When the (100) surface plane of AlGa₄As₅ (No. 82) (4.5 Å thick) is calculated with PBE, the surface energy is 0.8 J/m2.

When the (0001) surface plane of α-Al₂O₃ (8.7 Å thick) is calculated with WC (remark: doubtful: it includes the strain energy of another functional's geometry), the surface energy is 2.0 J/m2. Experimentally, Al2O3 (R-3c) has a mean surface energy of 1 J/m² (from equilibrium with liquid nickel, sessile drop).